Calculated properties

Calculations on zircon-type YAsO4 in I41/amd with PBE0 yield a calculated band gap of 6.94 eV.